When Rh3Zr5 [P63/mcm, #193] is calculated with r2SCAN meta-GGA, the ħω_max is 32 meV.
We ran r2SCAN meta-GGA on InSr3Zn [Cmcm, #63] and found that its ħω_max is 16 meV.
We ran PBEsol + spin-orbit coupling on Li2CdSn [Fm-3m] and found that its ħω_max is 42 meV.
When NbNi3 [Pmmn, #59] is calculated with r2SCAN meta-GGA, the ħω_max is 35 meV.